Calculations on CsGaUO2(PO4)2 [P-1, No. 2] with DFT-r2SCAN yield a density of states effective mass for electrons of 28 m₀, an effective density of states at the conduction band edge at 300 K of 3.8e+21 cm^-3, an energy separation to the next conduction band of 0.09 eV, an effective hole mass of 13 m₀, a m*_DOS,h of 9.0 m₀ and an effective density of states for holes at T = 300 K of 6.8e+20 cm^-3.

Calculations on SnS2 [R-3m, No. 166] with r2SCAN+rVV10 yield a density of states effective mass for electrons of 1.9 m₀, an effective density of states at the conduction band edge at 300 K of 6.4e+19 cm^-3, an energy separation to the next conduction band of 0.25 eV, an effective hole mass of 1.2 m₀, a m*_DOS,h of 5.3 m₀ and an effective density of states for holes at T = 300 K of 3.1e+20 cm^-3.

Calculations on half-Heusler YPtSb with DFT-r2SCAN yield a density of states effective mass for electrons of 0.064 m₀, an effective density of states at the conduction band edge at 300 K of 4.1e+17 cm^-3, an energy separation to the next conduction band of 1.09 eV, an effective hole mass of 0.24 m₀, a m*_DOS,h of 0.78 m₀ and an effective density of states for holes at T = 300 K of 1.7e+19 cm^-3.

Calculations on NiCoF4 [Cmmm, No. 65] with r2SCAN+U yield a density of states effective mass for electrons of 15 m₀, an effective density of states at the conduction band edge at 300 K of 1.4e+21 cm^-3, a ΔE to next CB (same spin) of 0.39 eV, an E_CBM(opposite spin) − E_CBM of 0.02 eV, an effective hole mass of 14 m₀ and a m*_DOS,h of 18 m₀.

With r2SCAN+U, we obtain for InUI6 [R-3] a density of states effective mass for electrons of 2.9 m₀, an effective density of states at the conduction band edge at 300 K of 1.2e+20 cm^-3, a ΔE to next CB (same spin) of 0.15 eV, an effective hole mass of 13 m₀, a m*_DOS,h of 13 m₀ and an effective density of states for holes at T = 300 K of 1.2e+21 cm^-3.

Calculations on MnCm6Si2S14 [P3, No. 143] with DFT-r2SCAN yield a density of states effective mass for electrons of 2.4 m₀, an effective density of states at the conduction band edge at 300 K of 9.1e+19 cm^-3, a ΔE to next CB (same spin) of 0.11 eV, an effective hole mass of 11 m₀, a m*_DOS,h of 9.7 m₀ and an effective density of states for holes at T = 300 K of 7.6e+20 cm^-3.

With r2SCAN+rVV10, we obtain for RbScGeBr6 [P312, No. 149] a density of states effective mass for electrons of 20 m₀, an effective density of states at the conduction band edge at 300 K of 2.2e+21 cm^-3, an energy separation to the next conduction band of 0.00 eV, an effective hole mass of 12 m₀, a m*_DOS,h of 13 m₀ and an effective density of states for holes at T = 300 K of 1.1e+21 cm^-3.

Calculations on Cs2VI4Br2 [P-1] with r2SCAN+U+rVV10 yield a density of states effective mass for electrons of 2.1 m₀, an effective density of states at the conduction band edge at 300 K of 7.8e+19 cm^-3, a ΔE to next CB (same spin) of 0.09 eV, an E_CBM(opposite spin) − E_CBM of 1.14 eV, an effective hole mass of 1.3 m₀ and a m*_DOS,h of 2.3 m₀.

Calculations on CsPuSnTe3 [P21/m, No. 11] with r2SCAN+rVV10 yield a density of states effective mass for electrons of 12 m₀, an effective density of states at the conduction band edge at 300 K of 1e+21 cm^-3, a ΔE to next CB (same spin) of 0.00 eV, an E_CBM(opposite spin) − E_CBM of 0.32 eV, an effective hole mass of 2.3 m₀ and a m*_DOS,h of 2.1 m₀.

Calculations on C18H42B20 [P-1, No. 2] with r2SCAN+rVV10 yield a density of states effective mass for electrons of 9.9 m₀, an effective density of states at the conduction band edge at 300 K of 7.8e+20 cm^-3, an energy separation to the next conduction band of 0.00 eV, an effective hole mass of 3.6 m₀, a m*_DOS,h of 8.1 m₀ and an effective density of states for holes at T = 300 K of 5.8e+20 cm^-3.

Calculations on C17H12N2O [P-1, No. 2] with r2SCAN+rVV10 yield a density of states effective mass for electrons of 9.6 m₀, an effective density of states at the conduction band edge at 300 K of 7.5e+20 cm^-3, an energy separation to the next conduction band of 0.11 eV, an effective hole mass of 3.1 m₀, a m*_DOS,h of 3.6 m₀ and an effective density of states for holes at T = 300 K of 1.7e+20 cm^-3.

Calculations on LiPbVCl6 [P312, No. 149] with r2SCAN+U yield a density of states effective mass for electrons of 9.9 m₀, an effective density of states at the conduction band edge at 300 K of 7.9e+20 cm^-3, a ΔE to next CB (same spin) of 1.17 eV, an effective hole mass of 7.9 m₀, a m*_DOS,h of 8.6 m₀ and an effective density of states for holes at T = 300 K of 6.3e+20 cm^-3.

With r2SCAN+rVV10, we obtain for KAgThS3 [Cmcm] a density of states effective mass for electrons of 1.5 m₀, an effective density of states at the conduction band edge at 300 K of 4.5e+19 cm^-3, an energy separation to the next conduction band of 0.00 eV, an effective hole mass of 2.5 m₀, a m*_DOS,h of 4.4 m₀ and an effective density of states for holes at T = 300 K of 2.3e+20 cm^-3.

Calculations on Mn(IO3)2 [P21] with DFT-r2SCAN yield a density of states effective mass for electrons of 2.5 m₀, an effective density of states at the conduction band edge at 300 K of 1e+20 cm^-3, a ΔE to next CB (same spin) of 0.18 eV, an effective hole mass of 4.4 m₀, a m*_DOS,h of 8.0 m₀ and an effective density of states for holes at T = 300 K of 5.6e+20 cm^-3.

With DFT-r2SCAN, we obtain for Mg2UTeO8 [Cmmm, No. 65] a density of states effective mass for electrons of 19 m₀, an effective density of states at the conduction band edge at 300 K of 2e+21 cm^-3, an energy separation to the next conduction band of 0.15 eV, an effective hole mass of 2.2 m₀, a m*_DOS,h of 2.4 m₀ and an effective density of states for holes at T = 300 K of 9.1e+19 cm^-3.

Calculations on Ca4PbS5 [C2/m, No. 12] with DFT-r2SCAN yield a density of states effective mass for electrons of 0.78 m₀, an effective density of states at the conduction band edge at 300 K of 1.7e+19 cm^-3, an energy separation to the next conduction band of 0.59 eV, an effective hole mass of 1.9 m₀, a m*_DOS,h of 1.8 m₀ and an effective density of states for holes at T = 300 K of 5.8e+19 cm^-3.

With DFT-r2SCAN, we obtain for Sr4ZrTi3O12 [P4/mmm, No. 123] a density of states effective mass for electrons of 1.3 m₀, an effective density of states at the conduction band edge at 300 K of 3.7e+19 cm^-3, an energy separation to the next conduction band of 0.04 eV, an effective hole mass of 2.3 m₀, a m*_DOS,h of 6.0 m₀ and an effective density of states for holes at T = 300 K of 3.7e+20 cm^-3.

With r2SCAN+rVV10, we obtain for Tl2SeS [Fmmm, No. 69] a density of states effective mass for electrons of 0.43 m₀, an effective density of states at the conduction band edge at 300 K of 7.2e+18 cm^-3, an energy separation to the next conduction band of 1.36 eV, an effective hole mass of 0.47 m₀, a m*_DOS,h of 0.55 m₀ and an effective density of states for holes at T = 300 K of 1e+19 cm^-3.

With r2SCAN+rVV10, we obtain for C11H16O5 [P-1, No. 2] a density of states effective mass for electrons of 11 m₀, an effective density of states at the conduction band edge at 300 K of 9.5e+20 cm^-3, an energy separation to the next conduction band of 0.01 eV, an effective hole mass of 18 m₀, a m*_DOS,h of 14 m₀ and an effective density of states for holes at T = 300 K of 1.3e+21 cm^-3.

Calculations on Zn4MnOS4 [Cm, No. 8] with DFT-r2SCAN yield a density of states effective mass for electrons of 0.26 m₀, an effective density of states at the conduction band edge at 300 K of 3.4e+18 cm^-3, a ΔE to next CB (same spin) of 1.14 eV, an effective hole mass of 2.4 m₀, a m*_DOS,h of 5.6 m₀ and an effective density of states for holes at T = 300 K of 3.3e+20 cm^-3.

Calculations on Tl3SmBi2S6 [C2/m, No. 12] with r2SCAN+rVV10 yield a density of states effective mass for electrons of 0.29 m₀, an effective density of states at the conduction band edge at 300 K of 4e+18 cm^-3, an energy separation to the next conduction band of 0.93 eV, an effective hole mass of 0.92 m₀, a m*_DOS,h of 0.95 m₀ and an effective density of states for holes at T = 300 K of 2.3e+19 cm^-3.

Calculations on C4H9CdCl3N2O [P21/c, No. 14] with r2SCAN+rVV10 yield a density of states effective mass for electrons of 0.88 m₀, an effective density of states at the conduction band edge at 300 K of 2.1e+19 cm^-3, an energy separation to the next conduction band of 0.07 eV, an effective hole mass of 6.7 m₀, a m*_DOS,h of 11 m₀ and an effective density of states for holes at T = 300 K of 9.4e+20 cm^-3.

Calculations on Li4MgPoO6 [C2] with DFT-r2SCAN yield a density of states effective mass for electrons of 0.74 m₀, an effective density of states at the conduction band edge at 300 K of 1.6e+19 cm^-3, an energy separation to the next conduction band of 4.62 eV, an effective hole mass of 2.5 m₀, a m*_DOS,h of 3.5 m₀ and an effective density of states for holes at T = 300 K of 1.6e+20 cm^-3.

With r2SCAN+U, we obtain for NiFeSnO4 [Imma] a density of states effective mass for electrons of 0.32 m₀, an effective density of states at the conduction band edge at 300 K of 4.6e+18 cm^-3, a ΔE to next CB (same spin) of 1.48 eV, an effective hole mass of 12 m₀, a m*_DOS,h of 13 m₀ and an effective density of states for holes at T = 300 K of 1.1e+21 cm^-3.

Calculations on CaYAsSe [R3m, No. 160] with r2SCAN+rVV10 yield a density of states effective mass for electrons of 0.88 m₀, an effective density of states at the conduction band edge at 300 K of 2.1e+19 cm^-3, an energy separation to the next conduction band of 2.76 eV, an effective hole mass of 0.50 m₀, a m*_DOS,h of 0.78 m₀ and an effective density of states for holes at T = 300 K of 1.7e+19 cm^-3.

Calculations on BaNiH6 [R-3m, No. 166] with DFT-r2SCAN yield a density of states effective mass for electrons of 1.3 m₀, an effective density of states at the conduction band edge at 300 K of 3.9e+19 cm^-3, an energy separation to the next conduction band of 3.13 eV, an effective hole mass of 1.2 m₀, a m*_DOS,h of 1.4 m₀ and an effective density of states for holes at T = 300 K of 4.3e+19 cm^-3.

Calculations on Ag2UW2O10 [Pnma] with DFT-r2SCAN yield a density of states effective mass for electrons of 13 m₀, an effective density of states at the conduction band edge at 300 K of 1.1e+21 cm^-3, an energy separation to the next conduction band of 0.00 eV, an effective hole mass of 3.2 m₀, a m*_DOS,h of 5.2 m₀ and an effective density of states for holes at T = 300 K of 3e+20 cm^-3.

With r2SCAN+U, we obtain for Bi2NiPdO6 [P21/c, No. 14] a density of states effective mass for electrons of 2.7 m₀, an effective density of states at the conduction band edge at 300 K of 1.1e+20 cm^-3, a ΔE to next CB (same spin) of 0.00 eV, an effective hole mass of 2.8 m₀, a m*_DOS,h of 5.1 m₀ and an effective density of states for holes at T = 300 K of 2.9e+20 cm^-3.

With r2SCAN+U, we obtain for KV6O11 [P21, No. 4] a density of states effective mass for electrons of 3.1 m₀, an effective density of states at the conduction band edge at 300 K of 1.4e+20 cm^-3, a ΔE to next CB (same spin) of 0.00 eV, an E_CBM(opposite spin) − E_CBM of 0.78 eV, an effective hole mass of 4.7 m₀ and a m*_DOS,h of 3.7 m₀.

With r2SCAN+rVV10, we obtain for MnInTiTe3 [P21/m] a density of states effective mass for electrons of 2.6 m₀, an effective density of states at the conduction band edge at 300 K of 1.1e+20 cm^-3, a ΔE to next CB (same spin) of 0.00 eV, an effective hole mass of 0.56 m₀, a m*_DOS,h of 1.3 m₀ and an effective density of states for holes at T = 300 K of 3.9e+19 cm^-3.

With DFT-r2SCAN, we obtain for Bi2CuPdO6 [P21/c, No. 14] a density of states effective mass for electrons of 2.3 m₀, an effective density of states at the conduction band edge at 300 K of 9e+19 cm^-3, a ΔE to next CB (same spin) of 0.00 eV, an effective hole mass of 3.0 m₀, a m*_DOS,h of 6.9 m₀ and an effective density of states for holes at T = 300 K of 4.5e+20 cm^-3.

Calculations on ZnMnCr4Se8 [F-43m, No. 216] with DFT-r2SCAN yield a density of states effective mass for electrons of 1.2 m₀, an effective density of states at the conduction band edge at 300 K of 3.3e+19 cm^-3, a ΔE to next CB (same spin) of 0.01 eV, an E_CBM(opposite spin) − E_CBM of 0.17 eV, an effective hole mass of 2.1 m₀ and a m*_DOS,h of 2.7 m₀.